DFT results

VASP (PBEsol) gives H in Ir-doped Rh (1000 ppm Ir, 150 °C) an E<sub>m</sub> of 0.554 eV, a trap-site binding energy of -0.00733 eV, a common logarithm of the apparent diffusivity in square meters per second of -12.91 and a log10 of the effective Sieverts' constant in mol m⁻³ Pa^−0.5 of -1.33.
Our DFT code (LDA) predicts that hydrogen in palladium with a vacancy concentration of 8 ppm at 125 °C has an E<sub>m</sub> of 0.323 eV, a trap-site binding energy of 0.201 eV, a log10 of the effective Sieverts' constant in mol m⁻³ Pa^−0.5 of 5.10 and a log₁₀[Φ/(mol m⁻¹ s⁻¹ Pa^(−1/2))] of -5.449.
Our DFT code (LDA) predicts that H in Rh-doped Mo (220 ppm Rh, 100 °C) has an E<sub>m</sub> of 0.117 eV, a trap-site binding energy of 0.271 eV, a common logarithm of the apparent diffusivity in square meters per second of -9.141 and a log10 of the effective Sieverts' constant in mol m⁻³ Pa^−0.5 of -4.93.
VASP (PBEsol) predicts that hydrogen in tungsten with 200 ppm of zirconium at +0.8 GPa and 280°C (remark: positive pressure is hydrostatic tension) has an E<sub>m</sub> of 0.150 eV and a common logarithm of the apparent diffusivity in square meters per second of -8.471.
DFT-PBE predicts that hydrogen in rhodium with 2 ppm of platinum at +1.5 GPa and 135°C (remark: positive pressure is hydrostatic tension) has an E<sub>m</sub> of 0.468 eV and a trap-site binding energy of 0.000453 eV.
VASP (PBEsol) predicts that H in Zr-doped Mo (20 ppm Zr, 265 °C) has an E<sub>m</sub> of 0.112 eV, a trap-site binding energy of 0.182 eV and a common logarithm of the apparent diffusivity in square meters per second of -8.117.